* prereaction complex for the ligand exchange Al(C2H5)(CH3)Cl(g) + Zn(C2H5)2(g) → Al(C2H5)2Cl(g) + Zn(C2H5)(CH3)(g), multiplicity = 1: ωB97X-D3(BJ) entropy relative to the separated reactants at 298 K and 1 bar -194.0 J/(mol K), Cl–Zn bond length (additional bond between the reactants) 2.34 Å, Cl-Zn Mayer bond order (extra bond between the reactants) 0.60, q_Hirshfeld (first reactant fragment) -0.16 e
* intermediate along the Pt(CH3)2(CO)2 + Si2H6 → Pt(SiH3)(CH3)(CO)2 + SiH3CH3 silylation pathway in the gas phase, singlet, Pt–C not yet broken, Pt–Si already formed, no other reacting bond present: ωB97X-D3(BJ) entropy relative to the separated reactants at 298 K and 1 bar -174.5 J/(mol K), Pt–Si bond length (additional bond between the reactants) 2.36 Å, Pt-Si Mayer bond order (extra bond between the reactants) 0.74, q_Hirshfeld (first reactant fragment) 0.16 e
* reactant complex (RC) of the protolysis Sc(CH3O)2Cl(g) + CH3OH(g) → Sc(CH3O)3(g) + HCl(g), multiplicity = 1: ωB97X-D3(BJ) entropy relative to the separated reactants at 298 K and 1 bar -148.2 J/(mol K), q_Hirshfeld (first reactant fragment) -0.26 e
* product-complex minimum on the gas-phase potential energy surface for the protolysis Ru(OH)2F3 + H2O → Ru(OH)3F2 + HF, spin-1/2 state: ωB97X-D3(BJ) entropy relative to the separated reactants at 298 K and 1 bar -148.8 J/(mol K), F–H bond length (additional bond between the reactants) 1.50 Å, F-H Mayer bond order (extra bond between the reactants) 0.14, q_Hirshfeld (first reactant fragment) -0.07 e, sum of atomic spin populations over the first reactant 1.00
* intermediate of the gas-phase ligand exchange Ir(Me-amd)(CO)2 + Si2H6 → IrH(CO)2 + CH3NC(CH3)N(CH3)SiH2SiH3, singlet, whose only reacting bonds are the old Ir-N and the new Ir-H; Me-amd: N,N'-dimethylacetamidinate: ωB97X-D3(BJ) entropy relative to the separated reactants at 298 K and 1 bar -174.4 J/(mol K), Ir–Si bond length (additional bond between the reactants) 2.40 Å, Ir-Si Mayer bond order (extra bond between the reactants) 0.78, q_Hirshfeld (first reactant fragment) 0.22 e
* the reactant complex of the gas-phase abstraction Al(CH3CH(CH3)O)(CH3)2 + Cl → Al(CH3CH(CH3)O)(CH2)(CH3) + HCl, doublet: ωB97X-D3(BJ) entropy relative to the separated reactants at 298 K and 1 bar -117.8 J/(mol K), Al–Cl bond length (additional bond between the reactants) 2.13 Å, Al-Cl Mayer bond order (extra bond between the reactants) 1.10, q_Hirshfeld (first reactant fragment) 0.25 e, sum of atomic spin populations over the first reactant 0.97
* product complex of the gas-phase ligand exchange Nb((CH3)3CN)(N(CH3)2)3 + Si2H6 → NbH((CH3)3CN)(N(CH3)2)2 + CH3N(CH3)SiH2SiH3, multiplicity = 1: ωB97X-D3(BJ) entropy relative to the separated reactants at 298 K and 1 bar -184.2 J/(mol K), q_Hirshfeld (first reactant fragment) 0.14 e
* prereaction complex for the ligand exchange HfCl4(g) + In(CH3)3(g) → Hf(CH3)Cl3(g) + In(CH3)2Cl(g), multiplicity = 1: ωB97X-D3(BJ) entropy relative to the separated reactants at 298 K and 1 bar -190.7 J/(mol K), Hf–In bond length (additional bond between the reactants) 2.92 Å, Hf-In Mayer bond order (extra bond between the reactants) 0.15, Hf–C bond length (additional bond between the reactants) 2.72 Å, Hf-C Mayer bond order (extra bond between the reactants) 0.31, q_Hirshfeld (first reactant fragment) -0.21 e
* MoCl5···GeH2 reactant complex on the gas-phase insertion pathway to Mo(GeH2Cl)Cl4, spin-1/2 state: ωB97X-D3(BJ) entropy relative to the separated reactants at 298 K and 1 bar -156.6 J/(mol K), Mo–H bond length (additional bond between the reactants) 1.78 Å, Mo-H Mayer bond order (extra bond between the reactants) 0.58, q_Hirshfeld (first reactant fragment) -0.06 e, sum of atomic spin populations over the first reactant 1.02
* Nb(CH3)3Cl2···SiF2 reactant complex on the gas-phase insertion pathway to Nb(SiClF2)(CH3)3Cl, multiplicity = 1: ωB97X-D3(BJ) entropy relative to the separated reactants at 298 K and 1 bar -148.6 J/(mol K), q_Hirshfeld (first reactant fragment) 0.10 e
* reactant complex of the gas-phase reaction Hf(CH3O)(MeCp)2(CH3) + Si(O)(OSiH3)2 → Hf(OSi(CH3)(OSiH3)2)(CH3O)(MeCp)2, singlet; second reactant: a molecular model of a silanone, which is an Si=O; surface modeled: silica: ωB97X-D3(BJ) entropy relative to the separated reactants at 298 K and 1 bar -213.6 J/(mol K), q_Hirshfeld (first reactant fragment) 0.56 e
* product complex of the gas-phase abstraction Ru(EtCp)2 + F → Ru(cyclo[C(CH2CH2)CHCHCHCH])(EtCp) + HF, spin-1/2 state: ωB97X-D3(BJ) entropy relative to the separated reactants at 298 K and 1 bar -100.1 J/(mol K), q_Hirshfeld (first reactant fragment) 0.24 e, sum of atomic spin populations over the first reactant 1.00